First-principles data

tetragonal CsAuC$_2$ (space group P4$_2$/mmc) was studied in PET-OMat-S+D3(BJ) (machine-learned potential), where its min. optical phonon freq. at Γ (imag. as negative) equals 15.86 cm^-1. rhombohedral Ta$_2$Co$_3$NiSi$_6$ (space group R3m) (at 9 GPa) was studied in r2SCAN, where its average volume per atom equals 13.2 Å³ per atom. Within PBEsol, orthorhombic AlW$_3$ (space group Immm) is found to have an average DOS within approximately ±0.2 eV of the Fermi level of 0.654 states/eV per atom and an average Fermi velocity of 4.095 10⁵ m/s. orthorhombic Y$_2$Ni$_2$Zn (space group Immm) (+2.25% shear strain between [100] and [010]) was studied in HSE06, where its theoretical E$_g$ equals 0.00 eV. Within PET-OMat-S (machine-learned potential), cubic HfFeCoIn (space group F-43m) is found to have an E$_{form}$ of -0.18 eV per atom. Within PBEsol, rhombohedral ordered In$_{0.625}$Ga$_{0.375}$As$_{0.625}$Sb$_{0.375}$ (space group R3m) is found to have an E$_{form}$ of -0.12 eV per atom. tetragonal NaFeP (space group P4/nmm) (at 1.5 GPa) was studied in PBEsol+DMFT, where its largest long-lived d-shell local moment in the paramagnetic state equals 0.232 μB, its highest instantaneous on-site magnetic moment of the d electrons equals 1.714 μB and its mass enhancement m*/m equals 1.383. Within TM, SnSTe (space group F-43m) is found to have an average volume per atom of 27.9 Å³ per atom. trigonal In$_2$Al$_4$As$_3$P$_3$ (space group P3m1) was studied in HSE06, where its m$_e$* equals 0.34 m₀. Within r2SCAN, trigonal Sc$_3$UCo$_6$Ge$_2$ (space group P3m1) (+2% biaxial strain in the (0001) plane) is found to have a unit-cell parameter a of 5.148 angstrom, a lattice parameter c of 7.454 angstrom, a mass density of 8.460 g/cc, an average nearest-neighbour interatomic distance of 2.489 angstrom, a shortest Co–neighbor distance in the first coordination shell of 2.367 angstrom and a longest Co–neighbour distance in the first coordination sphere of 2.982 angstrom. Within PBEsol, Fe5Pt4Ni (space group Pmmm) (+1.2% biaxial strain in the (001) plane) is found to have a longest Ni–neighbour distance in the first coordination sphere of 2.695 angstrom and a lattice strain perpendicular to the (001) planes of -0.691 %. Within LDA, rhombohedral Cs$_5$AuAsP (space group R-3m) (R-3m order with 100% unlike pairs) (remark: doubtful: it includes the strain energy of another functional's geometry) is found to have an E$_{form}$ of -0.51 eV per atom. monoclinic SnPTe$_3$ (space group P2$_1$/m) was studied in TPSS, where its reflectance R at λ = 589 nm equals 54.67 %, its index of refraction at 589 nm equals 3.764, its extinction coefficient at 589 nm equals 3.244, its index of refraction at 193 nm equals 0.918 and its extinction coefficient at 193 nm equals 1.954. Within PBEsol, tetragonal V$_7$Cu (space group I4/mmm) is found to have an elastic stiffness coefficient c$_{33}$ of 274.1 GPa, an elastic stiffness coefficient c$_{44}$ of 41.57 GPa, an isotropic Poisson ratio (VRH) of 0.375, a v$_L$ (polycrystal) of 6.242 km s⁻¹, a transverse sound velocity v$_t$ of the polycrystalline aggregate of 2.794 km s⁻¹ and a Debye temperature from elastic constants of 401.6 K. Ge9C (space group I-4) was studied in AM05 (remark: doubtful: the gap is so narrow that the bands may be inverted), where its m$_e$* equals 0.02 m₀. Within rVV10, triclinic C$_{16}$H$_{12}$N$_2$O$_8$PtS$_4$ (space group P-1) (at 6 GPa) (remark: without LO-TO splitting) is found to have a maximum zone-center phonon frequency (no LO-TO splitting) of 3198 cm^-1.